Simulation summary

| compound | symmetry | functional | calculated bandgap energy [eV] |
|---|---|---|---|
| CuFeRh4Se8 | F-43m | DFT-HSE06 | 0.9 |
| Be3(PO4)2·2H2O | C2/c | DFT-HSE06 | 7.9 |
| Rb2Ba(CO3)2 | R-3m | DFT-r2SCAN | 4.2 |
| LaCeN2I | P2_1/m | DFT-HSE06 | 2.6 |
| TiTeS | P3m1 | DFT-HSE06 | 0.0 |
| KNpTiO5 | C2/c | DFT-HSE06 | 2.7 |
| K2PbPaS4 | P2/m | DFT-HSE06 | 2.1 |
| SrFeRuO6 | P312 | DFT-HSE06 | 1.7 |
| strontium aluminum fluoride | C2/c | DFT-HSE06 | 9.3 |
| KLiZnS2 | I-4m2 | DFT-HSE06 | 3.7 |
| CsNpCuPo3 | Cmcm | DFT-HSE06 | 0.0 |
| YBCO6.5 | Fmmm | DFT-HSE06 | 2.3 |
| SnH6C2OSF2 | P-1 | r2SCAN+rVV10 | 4.3 |
| V2BC | Cmcm | DFT-r2SCAN | 0.0 |
| C17H18O5 | C2 | r2SCAN+rVV10 | 3.0 |
| Ac2ONF | P3m1 | DFT-HSE06 | 3.0 |